Crystal  Space group  Theory  Magnetic moment per atom [μB/atom]
Be2I3Br  P21  r2SCAN+rVV10  0.00